rhombohedral MgZnO$_2$ (space group #166), biaxial ε$_∥$ = +3%, (0001) plane by PBE+D3(BJ) -> E(ε) − E(0) 18.48 meV atom⁻¹, average in-plane stress (σ$_{xx}$ + σ$_{yy}$)/2 (tensile > 0) 9.719 GPa
tetragonal BaCu$_2$S$_2$ (space group #139), +3% biaxial strain parallel to (001), zero out-of-plane strain by PET-OMat-S+D3(BJ) (machine-learned potential) -> E(ε) − E(0) 16.99 meV atom⁻¹, average in-plane stress (σ$_{xx}$ + σ$_{yy}$)/2 (tensile > 0) 4.508 GPa
Pt2Si (space group I4/mmm), +0.75% uniaxial strain along [100] by CHGNet 0.3.0 (machine-learned potential) (remark: doubtful) -> E(ε) − E(0) 0.230 meV atom⁻¹, σ (uniaxial, tension positive) 0.635 GPa
Janus SnSSe, +3% biaxial strain parallel to (0001), zero out-of-plane strain by r²SCAN+D3(BJ) -> E(ε) − E(0) 19.35 meV atom⁻¹, average in-plane stress (σ$_{xx}$ + σ$_{yy}$)/2 (tensile > 0) 4.037 GPa
hexagonal GaN, biaxial ε$_∥$ = -1.6%, (11$\bar{2}$0) plane by PET-OMat-S (machine-learned potential) -> E(ε) − E(0) 7.185 meV atom⁻¹, average in-plane stress (σ$_{xx}$ + σ$_{yy}$)/2 (tensile > 0) -6.065 GPa
anatase TiO$_2$ (space group #141), biaxial ε$_∥$ = +4.5%, (110) plane by PET-MAD-S 1.6 (machine-learned potential) -> E(ε) − E(0) 29.01 meV atom⁻¹, average in-plane stress (σ$_{xx}$ + σ$_{yy}$)/2 (tensile > 0) 9.038 GPa
L12 PdCu3 (space group Pm-3m), +0.8% biaxial strain in the (001) plane by CHGNet 0.3.0 (machine-learned potential) -> E(ε) − E(0) 0.386 meV atom⁻¹, average in-plane stress (σ$_{xx}$ + σ$_{yy}$)/2 (tensile > 0) 0.561 GPa
wurtzite ZnS (space group #186), +0.8% uniaxial strain parallel to [0001] by LDA -> E(ε) − E(0) 0.445 meV atom⁻¹, σ (uniaxial, tension positive) 0.963 GPa
wurtzite InN (space group P63mc), -3% biaxial strain in the (0001) plane by GFN1-xTB (tight binding) -> E(ε) − E(0) 13.51 meV atom⁻¹, average in-plane stress (σ$_{xx}$ + σ$_{yy}$)/2 (tensile > 0) -4.269 GPa
2H-SnS$_2$ (space group #164), biaxial ε$_∥$ = -1.6%, (0001) plane by MACE-MPA-0+D3(BJ) (machine-learned potential) -> E(ε) − E(0) 6.649 meV atom⁻¹, average in-plane stress (σ$_{xx}$ + σ$_{yy}$)/2 (tensile > 0) -3.084 GPa
rock-salt LiF, +3% uniaxial strain parallel to [001] by PET-MAD-S 1.6 (machine-learned potential) -> E(ε) − E(0) 2.090 meV atom⁻¹, σ (uniaxial, tension positive) 2.615 GPa
Ga-I, +1% strain along [100], no Poisson relaxation by PBEsol (remark: doubtful: the k-mesh, or the interpolation on it, may be too coarse) -> E(ε) − E(0) 0.382 meV atom⁻¹, σ (uniaxial, tension positive) 0.797 GPa
B2 PdCu (space group Pm-3m), +1% uniaxial strain along [110] by MEAM (force field) -> E(ε) − E(0) 0.270 meV atom⁻¹, σ (uniaxial, tension positive) 0.714 GPa
cubic AgCd (space group #221), +2.4% uniaxial strain parallel to [111] by PBEsol (remark: doubtful) -> E(ε) − E(0) 2.965 meV atom⁻¹
trigonal YGaN$_2$ (space group #156), biaxial ε$_∥$ = -1.5%, (11$\bar{2}$0) plane by LDA -> E(ε) − E(0) 3.869 meV atom⁻¹, average in-plane stress (σ$_{xx}$ + σ$_{yy}$)/2 (tensile > 0) -2.742 GPa
wurtzite ZnTe (space group #186), +2.4% strain along [0001], no Poisson relaxation by PET-OMAD-S+D3(BJ) (machine-learned potential) -> E(ε) − E(0) 4.862 meV atom⁻¹, σ (uniaxial, tension positive) 2.343 GPa